Computed values

Calculations on the (100) facet of intermetallic YRh2Sn (No. 139) (8.9 Å film) with PBEsol yield a work function Φ of 3.67 eV.
With r²SCAN+D3(BJ)-ATM, we obtain for the (11-20) facet of V4AuC2S (No. 187) (6.0 Å film) a work function Φ of 4.31 eV.